DFT results

| formula | symmetry | case | theory | remark | result |
|---|---|---|---|---|---|
| o-hafnium oxide | Pca21, orthorhombic | complex of substitutional Mg on the Hf site and a missing O atom, in its lowest form at each charge | r²SCAN | not checked against measurements | lowest principal elastic dipole moment at charge 0 (positive sign: defect expands the lattice) -6.0 eV; second-largest principal component of the elastic dipole tensor for charge state 0 (positive if the defect expands the lattice) 2.0 eV; elastic dipole tensor, max. principal value (q = 0, > 0 for expansion) 4.8 eV |
| diamond cubic silicon | - | substitutional Zn, in its lowest form at each charge | HSE | the spin is unsure | lowest principal elastic dipole moment at charge 0 (positive sign: defect expands the lattice) -0.4 eV; second-largest principal component of the elastic dipole tensor for charge state 0 (positive if the defect expands the lattice) -0.4 eV; elastic dipole tensor, max. principal value (q = 0, > 0 for expansion) 7.4 eV |
| carbon | Fd-3m, cubic | F interstitial, in the lowest form on its migration path | GGA-PBEsol | the same calculation in r2SCAN missed its lab check | P_min (q = +1, E_F at VBM), lowest principal value of the elastic dipole tensor P_ij (P > 0 for expansion) 9.2 eV; intermediate principal double-force moment of the defect (elastic dipole, positive = expansive), charge +1, Fermi level at the top of the valence band 11.6 eV; maximum eigenvalue of the elastic dipole tensor P_ij for q = +1 and E_F = E_VBM (positive = expansive) 66.1 eV |
| zinc-blende gallium phosphide | F-43m, cubic | complex of a missing Ga atom and a H interstitial, in its lowest form at each charge | HSE | not checked against measurements | P_min (q = -2, E_F at VBM), lowest principal value of the elastic dipole tensor P_ij (P > 0 for expansion) -5.3 eV; intermediate principal double-force moment of the defect (elastic dipole, positive = expansive), charge -2, Fermi level at the top of the valence band -2.9 eV; maximum eigenvalue of the elastic dipole tensor P_ij for q = -2 and E_F = E_VBM (positive = expansive) -2.9 eV |
| wurtzite GaN | P63mc | Ag on Ga's site, in its lowest form at each charge | HSE | not checked against measurements | P_min (q = -2, E_F at VBM), lowest principal value of the elastic dipole tensor P_ij (P > 0 for expansion) 10.3 eV; intermediate principal double-force moment of the defect (elastic dipole, positive = expansive), charge -2, Fermi level at the top of the valence band 10.3 eV; maximum eigenvalue of the elastic dipole tensor P_ij for q = -2 and E_F = E_VBM (positive = expansive) 15.3 eV |
| 3C-silicon carbide | - | complex of substitutional O on the C site and a H interstitial, in its lowest form at each charge | DD-r²SCAN | not checked against measurements | P_min (q = +1, E_F at VBM), lowest principal value of the elastic dipole tensor P_ij (P > 0 for expansion) 1.1 eV; intermediate principal double-force moment of the defect (elastic dipole, positive = expansive), charge +1, Fermi level at the top of the valence band 1.5 eV; maximum eigenvalue of the elastic dipole tensor P_ij for q = +1 and E_F = E_VBM (positive = expansive) 13.6 eV |
| wurtzite aluminum nitride | P63mc, hexagonal | complex of substitutional C on the N site and substitutional O on the N site, in its lowest form at each charge | HSE | not checked against measurements | P_min (q = +1, E_F at VBM), lowest principal value of the elastic dipole tensor P_ij (P > 0 for expansion) 1.4 eV; intermediate principal double-force moment of the defect (elastic dipole, positive = expansive), charge +1, Fermi level at the top of the valence band 3.0 eV; maximum eigenvalue of the elastic dipole tensor P_ij for q = +1 and E_F = E_VBM (positive = expansive) 6.8 eV |
| anatase titanium dioxide | - | substitutional Mn on the Ti site, in its lowest form at each charge | DD-r²SCAN | the supercell may bias an open shell's anisotropy; not checked against measurements | lowest principal elastic dipole moment at charge 0 (positive sign: defect expands the lattice) -5.4 eV; second-largest principal component of the elastic dipole tensor for charge state 0 (positive if the defect expands the lattice) -4.5 eV; elastic dipole tensor, max. principal value (q = 0, > 0 for expansion) -4.5 eV |